orthorhombic WP₂, shear strain of +2.25% between the [100] and [010] directions by PBEsol → N(E) within ~0.2 eV of E_F 0.180 states/eV per atom, ΔE vs. the undeformed cell 3.091 meV/atom, shear component of the stress tensor 3.043 GPa
InBi [Fm-3m] by PW91 → N(E) within ~0.2 eV of E_F 0.683 states/eV per atom, mean Fermi velocity ⟨v_F⟩ 10.60 10⁵ m/s